Simulation summary

[EAM (force field)] tetragonal Fe3PdNi12 (space group P4/mmm, #123), +3% shear, axes [001] and [110]: energy relative to the unstrained cell = 3.481 meV/atom, shear stress = 3.273 GPa